Ag2PbP2O7 (silver lead pyrophosphate) in P-1, no. 2
functional: derived from HSE06, and from the study of self-trapping (r²SCAN, with the carrier's self-interaction removed), with any spin-orbit correction
computed separation of the self-trapped hole level from the CBM (any SOC correction included in the gap): 1.62 eV

RbTlSiS3 in C2/m, no. 12
functional: derived from HSE06, and from the study of self-trapping (r²SCAN, with the carrier's self-interaction removed), with any spin-orbit correction
computed separation of the self-trapped hole level from the CBM (any SOC correction included in the gap): 2.05 eV

Mg3CdO4 in P-43m, no. 215
functional: derived from HSE06, and from the study of self-trapping (r²SCAN+rVV10, with the carrier's self-interaction removed), with any spin-orbit correction
computed separation of the self-trapped hole level from the CBM (any SOC correction included in the gap): 2.66 eV

Ga4Al2O9 in P-3c1, no. 165
functional: derived from HSE06, and from the study of self-trapping (r²SCAN, with the carrier's self-interaction removed), with any spin-orbit correction
computed separation of the self-trapped hole level from the CBM (any SOC correction included in the gap): 3.50 eV

SrPrInO4 in P2_12_12_1, no. 19
functional: derived from HSE06, and from the study of self-trapping (r²SCAN, with the carrier's self-interaction removed), with any spin-orbit correction
remark: 4f levels left out
computed separation of the self-trapped hole level from the CBM (any SOC correction included in the gap): 2.82 eV

BaSnO2 in Pmmn
functional: derived from HSE06, and from the study of self-trapping (r²SCAN+rVV10, with the carrier's self-interaction removed), with any spin-orbit correction
computed separation of the self-trapped hole level from the CBM (any SOC correction included in the gap): 1.65 eV

Ba2CuO2I in P2_1/m, no. 11
functional: derived from HSE06, and from the study of self-trapping (r²SCAN, with the carrier's self-interaction removed), with any spin-orbit correction
computed separation of the self-trapped hole level from the CBM (any SOC correction included in the gap): 2.75 eV

Cd(C4H3O2N2)Cl·H2O in P21/c
functional: derived from HSE06, and from the study of self-trapping (r²SCAN+rVV10, with the carrier's self-interaction removed), with any spin-orbit correction
computed separation of the self-trapped hole level from the CBM (any SOC correction included in the gap): 3.86 eV